Calculated properties

Task: estimate the r2SCAN+rVV10 result for tetragonal In₂CdPo₄ (I4̄, No. 82).
Answer: valence-band separation E_v1 − E_v2 0.00 eV

Q: What does r2SCAN give for tetragonal Mn₂NbTi₃ (P4/mmm, No. 123)?
A: The elastic shear modulus is 48.0 GPa, the elastic modulus (E) is 128 GPa, the Poisson's coefficient ν is 0.33, the theoretical density is 6.48 g/cm³, the inverse volume compressibility is 124 GPa and the universal anisotropy is 0.33.